{"compound": "ScAgIn2", "space_group": "Fm-3m", "method": "DFT-HSE06", "lowest optical-branch frequency at the BZ center (negative for an imaginary mode) [1/cm]": 83.05}
{"compound": "FeNaSe3", "space_group": "R-3, no. 148", "method": "DFT-PBEsol", "lowest optical-branch frequency at the BZ center (negative for an imaginary mode) [1/cm]": 42.61}
{"compound": "BaNiF6", "space_group": "R-3", "method": "CHGNet 0.3.0+D3(BJ) (machine-learned potential)", "lowest optical-branch frequency at the BZ center (negative for an imaginary mode) [1/cm]": 61.35}
{"compound": "Ir2MnGa", "space_group": "P4/mmm", "system": "on the lattice of Ir2ZnGa", "method": "DFT-r2SCAN", "lowest optical-branch frequency at the BZ center (negative for an imaginary mode) [1/cm]": 110.6}
{"compound": "LuBa2PO6", "space_group": "Fm-3m, no. 225", "method": "DFT-r2SCAN", "lowest optical-branch frequency at the BZ center (negative for an imaginary mode) [1/cm]": 140.3, "direction-averaged optical dielectric constant": 4.162, "zero-frequency electronic refractive index (directional average)": 2.040, "refractive index difference n_e − n_o": 0.000}
{"compound": "Au2Co2Mo", "space_group": "P-3m1, no. 164", "method": "DFT-r2SCAN", "lowest optical-branch frequency at the BZ center (negative for an imaginary mode) [1/cm]": 27.49}
{"compound": "Ag2Pd2MgBa", "space_group": "P-3m1, no. 164", "method": "DFT-PBEsol", "lowest optical-branch frequency at the BZ center (negative for an imaginary mode) [1/cm]": 26.87}
{"compound": "In3Ti4", "space_group": "P6/mmm, no. 191", "method": "HSE12s+SOC", "lowest optical-branch frequency at the BZ center (negative for an imaginary mode) [1/cm]": 62.04}
{"compound": "Ga2Mg2S3Te2", "space_group": "P-3m1, no. 164", "method": "r2SCAN+D3(BJ)", "lowest optical-branch frequency at the BZ center (negative for an imaginary mode) [1/cm]": 37.13}
{"compound": "fluorite-type SrCl2", "space_group": "Fm-3m, no. 225", "method": "HSE06+D3", "lowest optical-branch frequency at the BZ center (negative for an imaginary mode) [1/cm]": 138.3}
{"compound": "VNIBr3", "space_group": "P-1, no. 2", "system": "using the VNICl3 cell parameters", "method": "HSE06+D3(BJ)", "lowest optical-branch frequency at the BZ center (negative for an imaginary mode) [1/cm]": 43.78}
{"compound": "Si4C3Ge", "space_group": "P-43m", "method": "DFT-PBEsol", "remark": "metallic, and in good metals electrons carry most of the heat; the lattice part leaves out scattering by electrons, so may be too high", "lowest optical-branch frequency at the BZ center (negative for an imaginary mode) [1/cm]": 196.2, "average κ_L at 300 K [W/(m·K)]": 67.31, "average κ_L at 300 K (isotopically pure) [W/(m·K)]": 78.60}
{"compound": "NaCdSb", "space_group": "P63/mmc", "method": "DFT-PBEsol", "lowest optical-branch frequency at the BZ center (negative for an imaginary mode) [1/cm]": -68.95}
{"compound": "B3AlN3As", "space_group": "Cm", "method": "DFT-HSE06", "lowest optical-branch frequency at the BZ center (negative for an imaginary mode) [1/cm]": 203.0}
{"compound": "Mg3Sc2La", "space_group": "P4/mmm, no. 123", "method": "PET-OMat-S (machine-learned potential)", "remark": "doubtful: it relaxed to a cell whose proportions differ from the given one's by over 8%", "lowest optical-branch frequency at the BZ center (negative for an imaginary mode) [1/cm]": 81.70}
{"compound": "Be2Cd3STe4", "space_group": "Imm2", "system": "at 2 GPa", "method": "DFT-PBEsol", "lowest optical-branch frequency at the BZ center (negative for an imaginary mode) [1/cm]": 24.76}
{"compound": "Ga2In2Ba", "space_group": "I4/mmm, no. 139", "system": "at 6 gigapascals", "method": "DFT-PBEsol", "lowest optical-branch frequency at the BZ center (negative for an imaginary mode) [1/cm]": 51.47}
{"compound": "SrGeNb2O8", "space_group": "C2/m, no. 12", "system": "(001) plane strained biaxially by -2%", "method": "PET-OMAD-S (machine-learned potential)", "lowest optical-branch frequency at the BZ center (negative for an imaginary mode) [1/cm]": 45.48}
{"compound": "AlSc3Si2", "space_group": "Immm, no. 71", "system": "+3.38% shear deformation between [100] and [010]", "method": "DFT (LDA)", "lowest optical-branch frequency at the BZ center (negative for an imaginary mode) [1/cm]": 148.8}
{"compound": "LaAuGa2", "space_group": "R-3m", "system": "+3% biaxial strain in the (0001) plane", "method": "DFT-r2SCAN", "lowest optical-branch frequency at the BZ center (negative for an imaginary mode) [1/cm]": 69.11}
{"compound": "NbCuO3", "space_group": "C2/m, no. 12", "system": "(001) plane strained biaxially by +2%", "method": "DFT-r2SCAN", "lowest optical-branch frequency at the BZ center (negative for an imaginary mode) [1/cm]": 34.65}
{"compound": "magnesite (MgCO3)", "space_group": "R-3c", "system": "-4.5% uniaxial strain along [1-100]", "lab value": "unstrained MgCO3 (magnesite, R-3c): thermal conductivity = 5.83 W/(m K) (polycrystal, 298 K)", "method": "DFT-PBEsol", "lowest optical-branch frequency at the BZ center (negative for an imaginary mode) [1/cm]": 199.1, "average κ_L at 300 K [W/(m·K)]": 15.52, "average κ_L at 300 K (isotopically pure) [W/(m·K)]": 15.79}
{"compound": "Ru5Cr", "space_group": "Cmmm, no. 65", "method": "PET-OMat-S (machine-learned potential)", "lowest optical-branch frequency at the BZ center (negative for an imaginary mode) [1/cm]": 84.05}
{"compound": "Sr3SSe2", "space_group": "P-3m1, no. 164", "system": "at 1 gigapascals", "method": "DFT-PBEsol", "lowest optical-branch frequency at the BZ center (negative for an imaginary mode) [1/cm]": 83.39, "direction-averaged optical dielectric constant": 5.277, "zero-frequency electronic refractive index (directional average)": 2.297, "refractive index difference n_e − n_o": -0.004}
{"compound": "Pt3TeS5", "space_group": "Cm, no. 8", "method": "rVV10", "lowest optical-branch frequency at the BZ center (negative for an imaginary mode) [1/cm]": 55.97}
{"compound": "CdHgZn2S4", "space_group": "Cm", "system": "at 6 GPa", "method": "DFT-PBEsol", "lowest optical-branch frequency at the BZ center (negative for an imaginary mode) [1/cm]": 12.51}
{"compound": "AlFeLa2O6", "space_group": "I4/m, no. 87", "system": "+3% biaxial strain in (001), no Poisson relaxation", "method": "DFT-HSE06", "remark": "not the ground state", "lowest optical-branch frequency at the BZ center (negative for an imaginary mode) [1/cm]": -107.2}
{"compound": "InCu5F8", "space_group": "I-4, no. 82", "method": "DFT-PBEsol", "lowest optical-branch frequency at the BZ center (negative for an imaginary mode) [1/cm]": -83.44}
{"compound": "HgNa2SiS3Se", "space_group": "Cm, no. 8", "method": "SevenNet-0 (machine-learned potential)", "lowest optical-branch frequency at the BZ center (negative for an imaginary mode) [1/cm]": 44.10}
{"compound": "Al2Ga2As3Sb", "space_group": "Cmm2, no. 35", "method": "MACE-MPA-0 (machine-learned potential)", "lowest optical-branch frequency at the BZ center (negative for an imaginary mode) [1/cm]": 68.68}
{"compound": "monoclinic NO2", "system": "at 6 gigapascals", "method": "rVV10", "lowest optical-branch frequency at the BZ center (negative for an imaginary mode) [1/cm]": 70.43}
{"compound": "Ga3InSb3As", "space_group": "Pmm2, no. 25", "system": "+1.5% axial strain along [100] at fixed cross-section", "method": "MACE-MPA-0 (machine-learned potential)", "lowest optical-branch frequency at the BZ center (negative for an imaginary mode) [1/cm]": 45.41}